Simulation summary

## cubic AuCu (Pm-3m, #221)
r²SCAN results
cell parameter a: 3.072 angstrom
ρ$_{calc}$: 14.92 g/cm^3
average nearest-neighbor distance: 2.661 angstrom
minimum distance between any two atoms: 2.661 angstrom
experiment: AuCu (tetra-auricupride, P4/mmm): density = 15.03 g/cm³